Simulation summary

Compound & Case & Theory & Remark & ¹¹⁵In nuclear quadrupole coupling constant (C_Q) [MHz] \\
\hline
amorphous indium gallium zinc oxide with an atomic ratio of In:Ga:Zn = 2:3:1 & In atom (bonded to 5 O; 3.50 Å from the defect) at interstitial H (charge -1; as H on metal; nearest metals In at 2.0 Å, In at 2.0 Å, Ga at 2.6 Å, Zn at 3.2 Å and In at 3.3 Å) & HSE06 on r2SCAN geometries & such values missed their lab check, which had only other elements; a learned potential made the glass; usually not the lowest form at this charge & -307 \\